Simulation summary

Crystal & Symmetry & System & Method & Result \\
\hline
CuAl₂PN₄ & No. 82 & (102) surface plane & r2SCAN & surface energy 2.3 J/m2 \\
AcFe3 & P21/m & - & r2SCAN & net magnetic moment 0.0 μB/atom \\
Sc₂HgB₃ & No. 166 & (0001) surface plane & r2SCAN & work function 4.3 eV \\
BeSiB2 & I41/amd & (103) surface & r2SCAN & surface energy 1.8 J/m2 \\
TiW₂Au & No. 131 & - & r2SCAN & density 15.81 g/cm³; energy above competing phases 375 meV/atom; cohesive energy 5.88 eV/atom; states at Fermi level 0.99 per eV per atom \\
GeSi4P5 & P42/m & - & r2SCAN & density 2.10 g/cm³; energy above competing phases 37 meV/atom; cohesive energy 4.07 eV/atom \\
ThMgAl44Si14 & P2 & - & r2SCAN & density 3.15 g/cm³; energy above competing phases 165 meV/atom; cohesive energy 3.72 eV/atom; states at Fermi level 0.36 per eV per atom \\
Ca₃Cu₂ & No. 148 & - & r2SCAN & volume 27 Å³/atom \\
VSbO₃ & No. 62 & double counting: following, kelvin: 600 & r²SCAN+DMFT at 600 K & magnetic ions' share of the states at the poorer edge of the gap by DMFT, taken as 0 if there is no gap or a wide band sets it 83 % \\
HgPt₄Te₃ & No. 166 & - & r2SCAN & bulk modulus 50 GPa \\
NaTaTe₂ & No. 194 & - & r²SCAN+rVV10 & volume 25 Å³/atom \\
Er2O2(CN2) & P-3m1 & - & r2SCAN & formation energy -2.5 eV/atom \\